Computed values

## Ag₂CuZnF₆ (space group No. 14)
DFT (r2SCAN) results
average electron effective mass: 28.00 m_0

## BiMg₂FeO₆ (space group No. 146)
r2SCAN+U results
average electron effective mass: 0.54 m_0

## KBaIrH₆ (space group No. 216)
DFT (r2SCAN) results
average electron effective mass: 0.77 m_0

## Mn3In2Br8 (space group C2/m)
r2SCAN+U+rVV10 results
average electron effective mass: 3.50 m_0

## BaMo₃(BO₃)₄ (space group No. 5)
r2SCAN+U results
average electron effective mass: 4.50 m_0

## MoO(SO₄) (space group No. 2)
r2SCAN+U results
average electron effective mass: 1.20 m_0

## Tl₂Sr(TeO₃)₂ (space group No. 12)
r2SCAN+rVV10 results
average electron effective mass: 0.50 m_0

## ZrVF₆ (space group No. 225)
r2SCAN+U results
average electron effective mass: 3.40 m_0

## Sr₂InSe₄ (space group No. 2)
r2SCAN+rVV10 results
average electron effective mass: 0.64 m_0

## Cs₃Tl(SO₄)₂ (space group No. 164)
DFT (r2SCAN) results
average electron effective mass: 0.61 m_0

## CmBS₃ (space group No. 33)
DFT (r2SCAN) results
average electron effective mass: 3.40 m_0

## LiAlTeSe (space group No. 9)
r2SCAN+rVV10 results
average electron effective mass: 0.40 m_0

## Tl₂InSbBr₆ (space group No. 146)
r2SCAN+rVV10 results
average electron effective mass: 1.30 m_0

## elpasolite cesium sodium yttrium fluoride (space group No. 225)
DFT (r2SCAN) results
average electron effective mass: 0.47 m_0

## SrPtF₆ (space group No. 148)
DFT (r2SCAN) results
average electron effective mass: 4.90 m_0

## K₂SbBr₅ (space group No. 5)
r2SCAN+rVV10 results
average electron effective mass: 0.45 m_0

## C16H6F10N2 (space group P-1)
r2SCAN+rVV10 results
average electron effective mass: 11.00 m_0

## BaCaMgSbP (space group No. 36)
r2SCAN+rVV10 results
average electron effective mass: 0.37 m_0

## NaPdIO₆ (space group No. 149)
DFT (r2SCAN) results
average electron effective mass: 2.90 m_0

## Cs₂HgSeBr₆ (space group No. 139)
r2SCAN+rVV10 results
average electron effective mass: 0.37 m_0

## LiInTeSe (space group No. 24)
r2SCAN+rVV10 results
average electron effective mass: 0.26 m_0

## Mg3Ti4(PO4)6 (space group P-1)
r2SCAN+U results
average electron effective mass: 19.00 m_0

## C₆H₁₀CdN₄O₈S₂ (space group No. 14)
r2SCAN+rVV10 results
average electron effective mass: 3.20 m_0

## Na2MnSe2 (space group Ibam)
r2SCAN+rVV10 results
average electron effective mass: 0.53 m_0